Calculated properties

Within the learned potential PET-OMATPES, at its own relaxed structure and not DFT's, V2Mn4Ir2N (space group P4/mmm) is found to have a volume, as a learned potential alone relaxes it of 12.69 Å³ per atom, a formation energy, as a learned potential alone relaxes it of -0.524 eV per atom and an energy above rivals, as a learned potential alone relaxes it of 88 meV per atom. Be2NbN3 (space group P61) was studied in r2SCAN meta-GGA, where its density equals 4.40 g/cm³, its energy above competing phases equals 21 meV/atom and its cohesive energy equals 5.87 eV/atom. Within DFT (PBE), MnSi2P4 (space group Cm) is found to have a formation energy of -0.2 eV/atom. La3Nd2Sb3 (space group P63/mcm) was studied in DFT (PBE) (remark: 4f moments left out), where its net magnetic moment equals 0.0 μB/atom.